Task: estimate the r²SCAN result for orthorhombic AlCo5 (Amm2).
Answer: lattice constant a 4.107 Å, lattice constant b 7.488 Å, lattice constant c 4.328 Å, density 8.026 g/cm³, mean distance to the nearest neighbour 2.495 Å and mean distance from Al to its 12 nearest neighbours 2.504 Å

Q: What does PET-MAD-S 1.6 (machine-learned potential) give for Ti3Ru2In3 (P-62m)?
A: The shear modulus (Hill average) is 57.14 GPa, the Young's modulus (Hill average) is 148.8 GPa, the elastic constant C11 is 217.2 GPa, the elastic constant C12 is 104.3 GPa, the elastic constant C13 is 70.60 GPa and the elastic constant C33 is 208.5 GPa.